Calculated properties

Compound	System	Method	Remark	Ionization energy [eV]
PbSe	sheet, two layers, turned 180°, Pb over a hollow	LDA	doubtful	6.06
molybdenum disulfide (MoS$_2$)	two-dimensional structure, two layers, turned 180°, S over Mo	r²SCAN+rVV10	-	5.63
BiSbSeTe2	sheet	LDA	doubtful	5.76
ScSbTe$_3$	two-dimensional structure, two layers, parallel, Te over Sb	r²SCAN+rVV10	doubtful	3.55
SnS2	sheet	PBE+D3(BJ)	-	6.76
thallium(I) oxide (Tl$_2$O)	two-dimensional structure, two layers, turned 180°, Tl over Tl	r2SCAN	-	4.83
CdSc2Se4	sheet, two layers, turned 180°, Se over Sc	HSE03	doubtful	5.52
tungsten ditelluride (WTe$_2$)	two-dimensional structure, two layers, turned 180°, Te over a hollow	TPSS	-	4.75